Simulation summary

Q: What does r2SCAN+rVV10 give for one Ta atom on free-standing pristine monolayer MoS₂ in the 1H phase, under 6% biaxial tension (remark: this method missed its lab check)?
A: The E_ads at the most favorable site, referenced to the isolated atom, positive for binding is 6.81 eV and the formation energy at the most stable site, referenced to bulk Ta is 1.49 eV.

Q: What does rev-vdW-DF2 on r2SCAN+rVV10 geometries give for one Zn atom on free-standing monolayer 1H-MoTe2 with one Mo vacancy (remark: the same calculation in r2SCAN+rVV10 missed its lab check)?
A: The E_ads at the most favorable site, referenced to the isolated atom, positive for binding is 1.64 eV, the transition-state energy for penetration relative to the free atom is -0.13 eV, the energy at the most stable site relative to an adatom on the pristine sheet is -1.50 eV and the transition-state energy for passing through the sheet, relative to an adatom on the pristine sheet is 0.02 eV.

Q: What does RPBE-D3(0) on r2SCAN+rVV10 geometries give for one Si atom on free-standing monolayer 1H-WS₂ with two S vacancies, one in each face and as close as they can be (remark: barely checked against measurements)?
A: The adsorption energy E_ads at the most favourable site (referenced to the free atom, positive means bound) is 3.52 eV and the energy relative to an adatom on the pristine sheet, at its deepest site is -2.11 eV.

Q: What does RPBE on rescaled r2SCAN geometries give for the C_i-N_i defect pair in molybdenum (Im-3m) (separated by 3.66 Å, 1 host atom adjacent to both, 6 Mo around C, 6 Mo around N, 108-site supercell) (remark: not checked against measurements; the interaction reaches far, so further shells and periodic images may matter)?
A: The Eb (positive if bound) is 0.343 eV.

Q: What does RPBE on rescaled r2SCAN geometries give for the C-O pair (both atoms off-center substitutionals on Ni sites) in nickel monosilicide (Pnma) (MnP-type structure, 96-site supercell, pair separation 3.21 Å, ideal site separation 3.34 Å, 1 shared host neighbour(s), C coordinated by 4 Si and 1 Ni, O coordinated by 3 Si) (remark: not checked against measurements; may include binding to the vacancies beside the guests; the interaction reaches far, so further shells and periodic images may matter)?
A: The Eb (positive if bound) is -0.198 eV.

Task: estimate the RPBE on rescaled r2SCAN geometries result for the Al_Ru + N_i defect complex in ruthenium (P6₃/mmc) (4.53 Å pair in a 96-site cell, 1 host atom common to both first shells, N–Ru coordination number 6) (remark: not checked against measurements; the interaction reaches far, so further shells and periodic images may matter; may not be converged with the k-mesh).
Answer: Eb (positive if bound) 0.060 eV

Q: What does RPBE on rescaled r2SCAN geometries give for the Al_Rh + H_i defect complex in rhodium metal (Fm-3m) (2.12 Å pair in a 108-site cell, 4 host atoms common to both first shells, H–Rh coordination number 5) (remark: not checked against measurements)?
A: The Eb (positive if bound) is -0.114 eV.

Task: estimate the HSE06+rVV10 on r2SCAN+rVV10 geometries result for h-BN monolayer, free-standing, with a 21.8° tilt grain boundary of 5- and 7-membered rings with like-atom N-N bonds, and one Nb atom (remark: the same calculation in r2SCAN+rVV10 missed its lab check).
Answer: E_ads at the most favorable site, referenced to the isolated atom, positive for binding 3.06 eV and energy at the most stable site relative to an adatom on the pristine sheet -2.14 eV

Task: estimate the DFT-r2SCAN result for the Cu_Ru + C_i defect complex in ruthenium aluminide (Pm-3m) (CsCl prototype, 108-site supercell, pair distance 4.70 Å, 1 common host neighbour, C coordinated by 2 Al and 4 Ru) (remark: not checked against measurements).
Answer: Eb (positive if bound) -0.074 eV